{"compound": "monoclinic Al2Mn3B2", "space_group": "P2/m, #10", "system": "wavelength: 532, thickness: 10", "method": "DFT (r2SCAN)", "CIELAB b*": 5, "CIE 1976 a,b chroma": 5, "integrated solar absorptance A_sol of an optically flat surface [%]": 46, "light transmittance τ_v of a layer of thickness 10 nm under daylight illumination [%]": 28, "photon-energy span of the hyperbolic band [eV]": 0.00, "reflectance contrast between polarisations at 532 nm [points]": 4}
{"compound": "zircon (ZrSiO4)", "method": "Boltzmann equation in r2SCAN", "coherence fraction κ_C/(κ_P + κ_C) at room temperature from r2SCAN BTE calculations [%]": 1.68, "ratio of largest to smallest principal lattice thermal conductivity at room temperature from the phonon Boltzmann equation at the r²SCAN level": 1.20, "lowest directional κ_L at room temperature (r2SCAN, phonon BTE) [W/(m·K)]": 20.14, "mean ratio of phonon line width to phonon frequency at room temperature (DFT-BTE, r2SCAN) [%]": 0.89, "orientation-averaged phonon thermal conductivity at room temperature from r²SCAN Boltzmann transport calculations [W/(m·K)]": 21.47, "average lattice thermal conductivity at room temperature for a grain size of 20 nm (r2SCAN) [W/(m·K)]": 7.41, "experiment": "thermal conductivity = 0.05 W/(cm K) (zircon, ceramic)"}
{"compound": "Cs3Bi", "space_group": "Fm-3m", "method": "AMSET (on HSE06's bands)", "μ_e in the photodiode [cm² V⁻¹ s⁻¹]": 108.5, "photodiode hole mobility μ_h [cm² V⁻¹ s⁻¹]": 11.2}
{"compound": "tetragonal Al2CuAgSe4", "space_group": "I-42m, #121", "method": "MPB, on r2SCAN with the gap of HSE06", "minimum waveguide pitch (two guides, λ = 1310 nm) [nm]": 1363}
{"compound": "(10-12)-oriented hexagonal Hf3AlN2 surface", "space_group": "P63/mmc, #194", "method": "DFT (r2SCAN)", "E_vac − E_F [eV]": 3.5}
{"compound": "orthorhombic Na2GeO3", "space_group": "P212121, #19", "method": "G₀W₀@r2SCAN (with r2SCAN's spin-orbit coupling added)", "computed direct bandgap E_g,dir (G0W0 with SOC) [eV]": 6.11, "computed E_g,dir − E_g (G0W0+SOC) [eV]": 0.05}
{"compound": "hexagonal Hf2CSb", "space_group": "P63/mmc, #194", "method": "Eliashberg theory (on r2SCAN's linear response, with PBEsol's spin-orbit correction)", "electronic heat capacity coefficient calculated with r2SCAN, after any correction for spin-orbit interaction [mJ/(mol K²)]": 6.32, "superconducting transition temperature from anisotropic Eliashberg theory in r2SCAN, including any correction for spin-orbit coupling [K]": 1.5, "electron-phonon coupling parameter λ_el-ph": 0.54, "isotropic Eliashberg T_c (r2SCAN, SOC-corrected where applicable) [K]": 1.5, "r2SCAN London penetration depth λ_L in the clean limit, including any SOC correction [nm]": 49, "r2SCAN superconducting coherence length in the clean limit, including any spin-orbit correction [nm]": 366}
{"compound": "Co2FeSe4", "space_group": "C2/m", "method": "DFT (r2SCAN)", "D_calc [g/cc]": 6.67, "E_hull (compound itself excluded from the hull) [meV atom⁻¹]": 64, "crystal binding energy relative to isolated atoms [eV atom⁻¹]": 3.76, "DOS at E_F [per eV per atom]": 0.27}
{"compound": "LaCu3Si2", "space_group": "C2/m", "method": "DFT (r2SCAN)", "net magnetization [Bohr magnetons per atom]": 0.0}
{"compound": "cubic ordered Mg0.75Hg0.25Se", "space_group": "P-43m, #215", "method": "a fit to the RPA's screening (on r2SCAN's bands)", "screening wave vector [Å⁻¹]": 1.14}
{"compound": "orthorhombic Ni6MoTi", "space_group": "Pmm2, #25", "method": "DFT (r2SCAN)", "rigidity modulus [GPa]": 88, "E [GPa]": 233}
{"compound": "Ni2SiO4 olivine", "method": "DFT (r2SCAN)", "D_calc [g/cc]": 4.95, "E_hull (compound itself excluded from the hull) [meV atom⁻¹]": 6, "crystal binding energy relative to isolated atoms [eV atom⁻¹]": 5.58, "experiment": "density = 4.917 g/cm³ (olivine, 298 K, X-ray diffraction)"}